Computed values

* SiHCl3 adsorbed on bare wurtzite ZnO(10-10), coverage 0.75 per nm², reacted: split into SiHCl2 (on O and Zn) and Cl (on Zn), 1 Si-Cl bond opened: r2SCAN+rVV10 (remark: not checked against measurements; other products may be lower) adsorption energy of the reacted state relative to the gas-phase molecule (negative if exothermic) -2.80 eV
* N2O/Cl/Si0.5Ge0.5(100)-(2×1) with 1 ML Cl, i.e. one Cl per surface dimer atom, coverage 0.82 per nm², reacted: split into N2 (unbound) and O (on Si), 1 N-O bond opened: RPBE-D3//r2SCAN+rVV10 (remark: not checked against measurements; one random arrangement of the alloy; other products may be lower) adsorption energy of the reacted state relative to the gas-phase molecule (negative if exothermic) -3.65 eV